DFT results

formula; symmetry; functional; remark; mixing enthalpy with respect to Pm-3m IrGa and Pm-3m RuGa [meV per atom]
Ga2 Ir1 Ru1; P4/mmm, #123; r2SCAN+rVV10; doubtful: it includes the strain energy of another functional's geometry; -65.91